Task: estimate the DFT-r2SCAN result for N at a vacancy of Pt near Pt on Al's site in platinum dialuminide (PtAl2) (Fm-3m, cubic).
Answer: distance from the N defect atom to the nearest Pt site of the perfect lattice 1.09 Å